- HfNbZrTiO$_8$ (Pm, monoclinic): r2SCAN maximum atom-resolved spin moment 0.520 μB
- zirconium diarsenide(001) (Pnma, orthorhombic), 13.5 Å thick layer: PBEsol average nearest-neighbor distance 2.655 Å, separation of the film's two opposite outermost atomic planes 12.16 Å, minimum interatomic distance 2.579 Å
- Si$_5$Ge$_7$N$_{16}$ (P1, triclinic), O$_\text{N}$ (site 10 of 16), 1-in-16 replacement: r2SCAN computed width of the largest electronic gap close to E$_F$ 2.175 eV, computed E$_{LUMO}$ − E$_{HOMO}$ 0.000 eV
- Mo$_2$CuAl$_5$ (P4/mmm, tetragonal): LAK electronic DOS in a window of about ±0.4 eV centered on the Fermi energy 0.105 states/eV per atom
- tellurium, film with its surfaces parallel to the (001) planes, thickness: approx. 10 Å: r2SCAN WF 4.46 eV
- SnGeSe$_4$ (P2/m, monoclinic): LDA (remark: doubtful) electronic DOS in a window of about ±0.2 eV centered on the Fermi energy 0.180 states/eV per atom
- zinc-blende HfC (F-43m), (110) surface, 8.8 Å film: r2SCAN (remark: doubtful: it includes the strain energy of another functional's geometry) surface energy per unit area 2.17 J/m² [observed: HfC (phase not stated): mean surface energy = 1.825 J/m² (1773 K, multiphase equilibrium)]
- W2S3Te (Pmc21): r²SCAN+rVV10 atomic volume 20.1 A^3/atom